First-principles data

crystal, symmetry, method, result
tetragonal Co₂NiCuN, P4/mmm, r2SCAN, plasma energy ħω_p 3.17 eV; square root of the mean-square Fermi velocity 2.50 ×10⁵ m/s; ρ_0λ product 15.2 ×10⁻¹⁶ Ω m²; lowest Drude plasma frequency 2.98 eV; ħω_p (max) 3.52 eV; ρλ along the most favorable axis 13.0 ×10⁻¹⁶ Ω m²
Dy2Be2GeO7, P-421m, r2SCAN, magnitude of C_Q(Ge) 2.91 MHz; highest Ge NQR frequency 0.485 MHz